Computed values

Crystal  Space group  System  Functional  Remark  Result
Al1 Ba1 O6 Sr1 Ta1  F4̄3m, #216  -  hybrid DFT (HSE06)  -  calculated VBM–CBM gap 5.20 eV
C3 Se6 Zr7  C2/m, #12  -  DFT (r2SCAN)  -  incompressibility 109 GPa
Cs1 Fe2 Os2 Sc6 Te2  P4/mmm, #123  -  DFT (r2SCAN)  the magnetic order is undecided  highest magnetic moment on any atom 2.53 μ_B; magnetisation μ_0M 0.00 T; modulus of the electron spin polarization P(E_F) 0.00 %; energy change from FM to the most stable non-FM ordering -1 meV per magnetic atom
Cd1 Mg4 O5  P2₁/m, #11  -  r²SCANh  -  net magnetic moment μ 0.00 μ_B/atom
Pt7 Te13  P3, #143  -  r²SCAN+rVV10  -  enthalpy of formation -0.35 eV atom⁻¹
Cu2 Ge1 S1 Te2  Imm2, #44  -  DFT (r2SCAN)  -  incompressibility 61 GPa
Ge1 Hg1 Li2 Te4  I4̄2m, #121  Cu interstitial defect (Cuᵢ)  r²SCAN+rVV10  with one Li atom pushed out of its site  relaxation volume of one Cu interstitial 3.6 Å^3
In22TcSiAs8Te24  Cm  -  r²SCAN+rVV10  -  highest magnetic moment on any atom 3.11 μ_B; magnetisation μ_0M 0.00 T; energy change from FM to the most stable non-FM ordering -5 meV per magnetic atom
Cu3Sn  Pm-3m  (111) surface  the study of adsorption in HSE06+D4 (starting from r²SCAN's structures)  -  S* adsorption energy ΔE_ads (hybrid DFT, HSE06+D4) -0.90 eV
Cs4ZnSe3  P-1  (101) surface  r²SCAN+rVV10  -  surface formation energy 0.20 J m⁻²
Nd6Zn5  Immm  -  r²SCAN+rVV10  -  enthalpy of formation -0.26 eV atom⁻¹
Al1 N3 Sc4  Cmcm, #63  -  DFT (r2SCAN)  -  crystal density 3.83 g cm⁻³; energy above the convex hull of competing phases 37 meV atom⁻¹; cohesion energy 5.99 eV atom⁻¹; DOS at the Fermi level 0.24 per eV per atom
B16 Ir1 Ru7  Pmm2, #25  -  DFT (r2SCAN)  -  crystal density 8.23 g cm⁻³; energy above the convex hull of competing phases 11 meV atom⁻¹; cohesion energy 6.54 eV atom⁻¹; DOS at the Fermi level 0.24 per eV per atom
As2 Cd2 Sr1  P3̄m1, #164  -  r²SCAN+rVV10  -  shallow-donor binding energy in the hydrogenic effective-mass approximation 2.8 meV; donor Bohr radius 131.3 Å; static permittivity ε_s in the screened Coulomb potential of a point charge 19.2
O9 Sr8  R3̄m, #166  -  DFT (r2SCAN)  -  atomic volume 17.1 Å³ per atom
Cd7 Hg1 Te8  F4̄3m, #216  -  r²SCAN+rVV10  -  incompressibility 43 GPa
Cs3AsSe4  Pnma  start: r²SCAN  GW (G₀W₀@r²SCAN)  -  calculated VBM–CBM gap 3.36 eV
N1 Te2 Zr2  P3̄m1, #164  -  DFT (r2SCAN)  -  net magnetic moment μ 0.00 μ_B/atom
Ca4Al2Sb2Se3  R-3m  -  r²SCANh  -  atomic volume 27.2 Å³ per atom
Ga1 Ge3 Ir3 Pt1  Pm, #6  -  DFT (r2SCAN)  -  enthalpy of formation -0.40 eV atom⁻¹
Mg2Ir5BeB2  P4/mbm  (110) surface  DFT (r2SCAN)  -  WF 4.52 eV
Mg7 O12 Zn5  P4/mmm, #123  -  HSE06 with spin-orbit coupling where it matters, at 300 K  -  m*_DOS,e (HSE06) 0.29 m₀
B1 Pd6 Sr1 Y1(110) surface  F4̄3m, #216  -  DFT (r2SCAN)  -  WF 3.73 eV
Fe5 Mn1 Si4(001) surface  C2/m, #12  -  DFT (r2SCAN)  -  surface formation energy 2.13 J m⁻²